First-principles data

rSCAN run on InAl2ScO6 (space group R3, rhombohedral) (remark: doubtful: it includes the strain energy of another functional's geometry) finished: ΔH_f = -3.09 eV atom⁻¹
DFT (PBEsol) run on Zn2SnSeTe2 (space group Cm, monoclinic) finished: ΔH_f = -0.30 eV atom⁻¹
PBEsol+D3(BJ) run on KCdBi (space group P4/nmm) finished: ΔH_f = -0.32 eV atom⁻¹
DFT-LDA run on ScB5N6 (space group P-62m, hexagonal) (remark: doubtful: it includes the strain energy of another functional's geometry) finished: ΔH_f = -1.45 eV atom⁻¹
DFT (PBEsol) run on AgCuAl2S4 (space group I-4) finished: ΔH_f = -0.80 eV atom⁻¹
DFT-LDA run on Ga4InSb5 (space group Imm2, orthorhombic) finished: ΔH_f = -0.14 eV atom⁻¹
DFT-LDA run on Al2Ni (space group P-3m1) finished: ΔH_f = -0.32 eV atom⁻¹
SevenNet-0 (machine-learned potential) run on BaO (space group P4/nmm) finished: ΔH_f = -2.41 eV atom⁻¹; vs expt.: BaO (Fm-3m): formation enthalpy = -548 kJ/mol (298.15 K)
PBEsol+D3 run on Al3BAs4 (space group P-43m, cubic) finished: ΔH_f = -0.23 eV atom⁻¹
LAK run on AlGa5AsSb5 (space group Cm, monoclinic) (remark: doubtful: it includes the strain energy of another functional's geometry) finished: ΔH_f = -0.28 eV atom⁻¹
DFT-LDA run on W4S3Se5 (space group P3m1, trigonal), P3m1 chemical order, 15% hetero-pairs (remark: doubtful: it includes the strain energy of another functional's geometry) finished: ΔH_f = -0.76 eV atom⁻¹
DFT-LDA run on InZnScO4 (space group R3m, rhombohedral) (remark: doubtful: it includes the strain energy of another functional's geometry) finished: ΔH_f = -2.52 eV atom⁻¹
r2SCAN+D3(BJ) run on Ga2Sr3O5Cl2 (space group I4/mmm, tetragonal) (remark: doubtful: it includes the strain energy of another functional's geometry) finished: ΔH_f = -2.74 eV atom⁻¹
DFT (PBEsol) run on MgSiP2 (space group R-3m, rhombohedral) finished: ΔH_f = -0.28 eV atom⁻¹
DFT-LDA run on Al2NP (space group Ima2) (remark: doubtful: it includes the strain energy of another functional's geometry) finished: ΔH_f = -0.83 eV atom⁻¹
MACE-MPA-0 (machine-learned potential) run on GaInPAs (space group P1, triclinic), P1 chemical order, 58% hetero-pairs finished: ΔH_f = -0.30 eV atom⁻¹
PBE+D3(BJ) run on In4Se3S (space group P3m1, trigonal) finished: ΔH_f = -0.50 eV atom⁻¹
DFT-LDA run on 6H-ZnS, P63mc configuration 2 prior to optimization (remark: doubtful: it includes the strain energy of another functional's geometry) finished: ΔH_f = -0.89 eV atom⁻¹; vs expt.: ZnS (phase not stated): formation enthalpy = -48.5 kcal/mol (298 K)
MACE-MPA-0 (machine-learned potential) run on ZrSiN2O (space group Cm, monoclinic) finished: ΔH_f = -1.72 eV atom⁻¹
SCAN run on PbZrSrBaO6 (space group F-43m, cubic) (remark: doubtful: it includes the strain energy of another functional's geometry) finished: ΔH_f = -2.78 eV atom⁻¹
rSCAN run on VHf6SiC4 (space group P-6m2, hexagonal) (remark: doubtful: it includes the strain energy of another functional's geometry) finished: ΔH_f = -0.84 eV atom⁻¹
DFT (PBEsol) run on Al2CuCo (space group P4/mmm, tetragonal) (remark: doubtful: it includes the strain energy of another functional's geometry) finished: ΔH_f = -0.40 eV atom⁻¹
PBE+D3(BJ) run on Bi2SbTe3 (space group P3m1, trigonal) finished: ΔH_f = -0.17 eV atom⁻¹
PET-OMat-S (machine-learned potential) run on WCo4Ni3 (space group P-4m2) finished: ΔH_f = 0.01 eV atom⁻¹
MACE-MPA-0 (machine-learned potential) run on Co4CrTi (space group F-43m, cubic) finished: ΔH_f = -0.05 eV atom⁻¹
rev-vdW-DF2 run on PbS (space group Cmcm, orthorhombic) finished: ΔH_f = -0.63 eV atom⁻¹; vs expt.: PbS (Fm-3m): formation enthalpy = -100.4 kJ/mol (298 K)
DFT (PBE) run on SnO2 (space group P3221, trigonal) finished: ΔH_f = -1.31 eV atom⁻¹; vs expt.: SnO2 (tetragonal, P42/mnm): formation enthalpy = -577.63 kJ/mol (298 K)
DFT (PBEsol) run on TiHfY2O7 (space group Cm, monoclinic) finished: ΔH_f = -3.52 eV atom⁻¹
DFT (PBE) run on Cr4Co4Ge7 (space group I4/mmm, tetragonal) finished: ΔH_f = -0.04 eV atom⁻¹
PET-MAD-S 1.6 (machine-learned potential) run on Cu2HgSiSe4 (space group I-4) finished: ΔH_f = -0.33 eV atom⁻¹
DFT-LDA run on NbWSi4 (space group C2/m, monoclinic) finished: ΔH_f = -0.49 eV atom⁻¹
DFT-LDA run on SnTi2PbS6 (space group P4/mmm, tetragonal) (remark: doubtful: it includes the strain energy of another functional's geometry) finished: ΔH_f = -0.86 eV atom⁻¹